Simulation summary

HSE12s gives MgSc$_{2}$Fe (P4/mmm, #123) a frequency of the lowest Γ-point optical mode (negative values denote imaginary frequencies) of 177.1 1/cm.

DFT (PBEsol) predicts that Ca$_{2}$Ir$_{2}$Al (Immm, #71) (-1.5% [001] uniaxial strain) has a cell volume per atom of 20 Å^3/atom.